First-principles data

Within r²SCAN, a neutral V_Hg center (site 3 of 3) in trigonal Cd3Hg3S4Te2 (P3m1) (48-atom simulation cell) is found to have a mean outward shift of the defect site's first shell of neighbours of -0.312 Å and a largest shift of a host atom of 0.384 Å. Within r²SCAN, a neutral K vacancy in KPbIrH6 (P3m1) (72-atom cell) is found to have a mean outward shift of the defect site's first shell of neighbours of -0.050 Å and a largest shift of a host atom of 0.714 Å. A neutral S_Se center (site 5 of 5) in trigonal Ga7AlSe5S3 (P3m1) (48-atom simulation cell) was studied in r2SCAN+D3(BJ), where its mean outward shift of the defect site's first shell of neighbours equals -0.054 Å and its largest shift of a host atom equals 0.054 Å. Within r²SCAN, a neutral Ga_V center in trigonal VMo3Ga2C2 (P3m1) (32-atom simulation cell) is found to have a mean outward shift of the defect site's first shell of neighbours of 0.013 Å and a largest shift of a host atom of 0.095 Å. Within r²SCAN, a neutral Ga_Cu center in monoclinic InCuGa2O4 (C2/m) (32-atom simulation cell) is found to have a mean outward shift of the defect site's first shell of neighbours of 0.178 Å and a largest shift of a host atom of 0.254 Å. Within r²SCAN, a neutral V_Al center (site 1 of 3) in monoclinic InGa3Al4As8 (C2) (32-atom simulation cell) is found to have a mean outward shift of the defect site's first shell of neighbours of -0.088 Å and a largest shift of a host atom of 0.283 Å. A neutral V_As center (site 2 of 7) in triclinic In7GaPAs7 (P1) (32-atom simulation cell) was studied in r²SCAN, where its mean outward shift of the defect site's first shell of neighbours equals -0.090 Å and its largest shift of a host atom equals 0.485 Å. A neutral V_O center (next to 2 Nb) in monoclinic TaNbO5 (Pm) (28-atom simulation cell) was studied in PBEsol, where its mean outward shift of the defect site's first shell of neighbours equals 0.092 Å and its largest shift of a host atom equals 0.244 Å. Within r²SCAN, a neutral In_Y center in cubic YIn3N4 (Pm-3m) (32-atom simulation cell) is found to have a mean outward shift of the defect site's first shell of neighbours of -0.042 Å and a largest shift of a host atom of 0.042 Å. Within r²SCAN, a neutral Rh_Zn center in hexagonal La6RhZn2 (P-62m) (27-atom simulation cell) is found to have a mean outward shift of the defect site's first shell of neighbours of -0.056 Å and a largest shift of a host atom of 0.432 Å. Within r²SCAN, a neutral P vacancy in CaNi4AsP2 (P4/mmm) (32-atom cell) is found to have a mean outward shift of the defect site's first shell of neighbours of 0.551 Å and a largest shift of a host atom of 0.661 Å. Within r²SCAN, a neutral V_Au center in monoclinic Au4In (C2/m) (30-atom simulation cell) is found to have a mean outward shift of the defect site's first shell of neighbours of -0.069 Å and a largest shift of a host atom of 0.139 Å. Within r2SCAN+D3(BJ), a neutral Cl vacancy in ThOHCl (R-3m) (32-atom cell) is found to have a mean outward shift of the defect site's first shell of neighbours of -0.033 Å and a largest shift of a host atom of 0.114 Å. A neutral Te vacancy (site 5 of 5) in MgZn5SeTe5 (P3m1) (36-atom cell) was studied in PBEsol, where its mean outward shift of the defect site's first shell of neighbours equals -0.292 Å and its largest shift of a host atom equals 0.921 Å. A neutral Ti vacancy (next to 6 Al and 6 Ti) in Ti2Al (P-62m) (36-atom cell) was studied in r²SCAN, where its mean outward shift of the defect site's first shell of neighbours equals 0.005 Å and its largest shift of a host atom equals 0.064 Å. A neutral Zn_Hf center (site 1 of 2) in hexagonal Hf4ZnInC2 (P-6m2) (32-atom simulation cell) was studied in r²SCAN, where its mean outward shift of the defect site's first shell of neighbours equals 0.063 Å and its largest shift of a host atom equals 0.113 Å. A neutral Mn vacancy in Cr5MnSi2 (P-4m2) (32-atom cell) was studied in r²SCAN, where its mean outward shift of the defect site's first shell of neighbours equals -0.021 Å and its largest shift of a host atom equals 0.084 Å. A neutral N_As center in monoclinic Al4NP2As (Cm) (32-atom simulation cell) was studied in PBEsol, where its mean outward shift of the defect site's first shell of neighbours equals -0.401 Å and its largest shift of a host atom equals 0.421 Å. Within HSE06, a neutral V_S center (site 5 of 6) in monoclinic Ag2In2SiS6 (Cc) (44-atom simulation cell) is found to have a mean outward shift of the defect site's first shell of neighbours of 0.152 Å and a largest shift of a host atom of 0.770 Å. Within r²SCAN, a neutral Rh_Ge center (9-fold site) in hexagonal BaRh6Ge4 (P-6m2) (33-atom simulation cell) is found to have a mean outward shift of the defect site's first shell of neighbours of -0.009 Å and a largest shift of a host atom of 0.035 Å. A neutral Pd_Al center in tetragonal Pd4In3Al (P4/mmm) (32-atom simulation cell) was studied in r²SCAN, where its mean outward shift of the defect site's first shell of neighbours equals 0.103 Å and its largest shift of a host atom equals 0.135 Å. Within PBEsol, a neutral Se vacancy in Ge7S3SeTe3 (P1) (70-atom cell) is found to have a mean outward shift of the defect site's first shell of neighbours of -0.589 Å and a largest shift of a host atom of 3.096 Å. A neutral V_Zr center in tetragonal ZrTiSi2Se2 (P4mm) (48-atom simulation cell) was studied in r²SCAN, where its mean outward shift of the defect site's first shell of neighbours equals -0.021 Å and its largest shift of a host atom equals 0.063 Å. A neutral V_Sn center (5-fold site) in tetragonal Ca2Pt4ZnSn3 (P-4m2) (30-atom simulation cell) was studied in r²SCAN, where its mean outward shift of the defect site's first shell of neighbours equals -0.296 Å and its largest shift of a host atom equals 0.757 Å.